First-principles data

| Crystal | Case | Theory | Remark | Result |
|---|---|---|---|---|
| surface-hydroxylated m-HfO2(-111) (2.3 OH_t and 2.3 OH_br per nm²) | surface Hf atom (bonded to 6 O, and to O of the adsorbate; 1.8 Å below the adsorbate-free surface's top heavy atom; one of 2 alike) beside the adsorbed product of the step O-H* + SiPh(OMe)3 → O-SiPh(OMe)2* + MeOH, surface coverage 0.76 nm⁻² | r2SCAN on r2SCAN+rVV10 geometries | the product may have lower forms | Bader charge of Hf (ground state) 2.66 e; Bader charge of Hf (with the core hole, counting its charge) 2.81 e |
| Al(CH3)2Cl + SiH2Cl2 → Al(SiHCl2)(CH3)2 + HCl (silylation, gas phase) | - | r2SCAN-D4//ωB97X-D3(BJ) | not checked against measurements; the saddle lies below the separated products | activation enthalpy at 298 K (from separated reactants, singlet path) 143.3 kJ/mol |
| the gas-phase reaction SiH(NMe2)3 + HF → SiHF(NMe2)2 + HNMe2 | - | transition-state theory on CCSD(T)//PBE0-D3(BJ) | not checked against measurements; the barrier from the reactants' complex may be much higher | log10 of the rate per molecule in s⁻¹ under 100 Pa of the co-reactant (200 °C) 1.0; log10 of the rate per molecule in s⁻¹ under 100 Pa of the co-reactant (300 °C) 1.3; log10 of the rate per molecule in s⁻¹ under 100 Pa of the co-reactant (400 °C) 1.4 |
| hydroxylated α-cristobalite SiO2(101) (single silanols, 4.9 OH/nm²) | C atom (in C4H15HfN2O3Si; bonded to 3 H and N; C-N 1.47 Å; one of 3 alike) of the adsorbed product of the step Hf-O-H* + SiH(NMe2)3 → Hf-O-SiH(NMe2)2* + HNMe2 (earlier: HfCl4 binds at O-H and loses Cl as HCl, then H2O replaces the grafted group's Cl with OH, releasing HCl (three times)), surface coverage 0.61 nm⁻² | r2SCAN+rVV10 | the product may have lower forms | shortest bond length C-H 1.09 Å; longest bond length C-H 1.10 Å; height above the adsorbate-free surface's top heavy atom 4.4 Å |
| amorphous InGaZnO4 of low density (5.24 g/cm³) | O atom (bonded to 2 In and 1 Zn; 3.39 Å from the defect) at interstitial H (charge -1; as H on metal; nearest metals In at 1.8 Å, In at 1.9 Å, Zn at 2.8 Å, Zn at 3.0 Å and Zn at 3.3 Å) | LAK on r2SCAN geometries | such values missed their lab check; a learned potential made the glass; usually not the lowest form at this charge; includes a lasting rearrangement of the glass | quadrupole coupling C_Q of ¹⁷O 4.44 MHz |
| exchange reaction SiH2Cl2(g) + SiH2I2(g) → SiHCl2I(g) + SiH3I(g) | - | CCSD(T)//ωB97X-D3(BJ) | not checked against measurements; its basis overbinds saddles with such heavy atoms, so the barrier is probably too low | activation enthalpy at 298 K (from separated reactants, singlet path) 180.0 kJ/mol |
| clean Si(100)-p(2×2) with buckled dimers | band of the symmetric Si-C stretch of CH3 bonded to Si (one mode per cell) at the reacting site after the step SiMe3(NMe2) → SiMe3* + NMe2*, 1.2 nm² surface cell | r2SCAN+rVV10 | the product may have lower forms | harmonic wavenumber 621 cm-1; harmonic wavenumber with D in place of H 556 cm-1 |
| O-doped rock-salt (Fm3̄m) Ga0.75Sc0.25N with 12.5% O on the anion sublattice and 4.17% charge-compensating vacancies on the cation sublattice | zero external stress, random alloy modelled by one Ga34Sc12N42O6 SQS | r2SCAN+rVV10 | - | effective coordination number of Ga 5.8; mean bond length of Ga 2.108 Å; effective coordination number of Sc 5.9; mean bond length of Sc 2.179 Å; effective coordination number of N 5.7; mean bond length of N 2.125 Å |